Simulation summary

| Formula | System | Functional | Remark | Result |
|---|---|---|---|---|
| an isolated pair of neutral Sn and Sb atoms | lowest electronic state found, relative to the separate atoms | scalar-relativistic Hartree-Fock | not checked against measurements | interatomic potential at 1.4 Å 54.37 eV; interatomic potential at 1.5 Å 36.47 eV; interatomic potential at 1.6 Å 24.51 eV; interatomic potential at 1.8 Å 10.77 eV; interatomic potential at 2 Å 4.306 eV; interatomic potential at 2.2 Å 1.446 eV |
| neutral Zr atom interacting with a second neutral Zr atom in vacuum | lowest electronic state found, relative to the separate atoms | scalar-relativistic ωB97M-V | not checked against measurements | interatomic potential at 1.4 Å 29.85 eV; interatomic potential at 1.5 Å 17.31 eV; interatomic potential at 1.6 Å 9.240 eV; interatomic potential at 1.8 Å 1.219 eV; interatomic potential at 2 Å -1.430 eV; interatomic potential at 2.2 Å -1.956 eV |
| an isolated pair of neutral Ba and Hf atoms | lowest electronic state found, relative to the separate atoms | scalar-relativistic CCSD(T) | not checked against measurements; lacks spin-orbit coupling, which matters here | interatomic potential at 1.1 Å 204.7 eV; interatomic potential at 1.2 Å 137.0 eV; interatomic potential at 1.3 Å 92.93 eV; interatomic potential at 1.4 Å 62.89 eV; interatomic potential at 1.5 Å 42.74 eV; interatomic potential at 1.6 Å 29.16 eV |
| an isolated pair of neutral Be and Si atoms | lowest electronic state found, relative to the separate atoms | scalar-relativistic Hartree-Fock | not checked against measurements | interatomic potential at 0.25 Å 934.8 eV; interatomic potential at 0.3 Å 663.6 eV; interatomic potential at 0.35 Å 478.7 eV; interatomic potential at 0.4 Å 349.2 eV; interatomic potential at 0.45 Å 257.9 eV; interatomic potential at 0.5 Å 193.1 eV |
| copper–molybdenum neutral-atom pair in isolation | lowest electronic state found, relative to the separate atoms | scalar-relativistic MP2 | not checked against measurements; less sure, as one determinant describes the pair poorly | interatomic potential at 1 Å 119.3 eV; interatomic potential at 1.1 Å 74.58 eV; interatomic potential at 1.2 Å 46.73 eV; interatomic potential at 1.3 Å 29.28 eV; interatomic potential at 1.5 Å 11.45 eV; interatomic potential at 1.6 Å 7.058 eV |
| phosphorus–zinc neutral-atom pair in isolation | lowest electronic state found, relative to the separate atoms | scalar-relativistic Hartree-Fock | not checked against measurements | interatomic potential at 1.8 Å 2.996 eV; interatomic potential at 2 Å 1.085 eV; interatomic potential at 2.2 Å 0.317 eV |
| technetium–rhodium neutral-atom pair in isolation | lowest electronic state found, relative to the separate atoms | scalar-relativistic LDA | not checked against measurements | interatomic potential at 0.3 Å 11310.6 eV; interatomic potential at 0.35 Å 7768.3 eV; interatomic potential at 0.4 Å 5370.9 eV; interatomic potential at 0.45 Å 3791.0 eV; interatomic potential at 0.5 Å 2768.1 eV; interatomic potential at 0.6 Å 1574.9 eV |
| titanium–iodine neutral-atom pair in isolation | lowest electronic state found, relative to the separate atoms | scalar-relativistic ωB97M-V | not checked against measurements | interatomic potential at 2 Å 0.549 eV; interatomic potential at 2.2 Å -1.704 eV; interatomic potential at 2.4 Å -2.748 eV |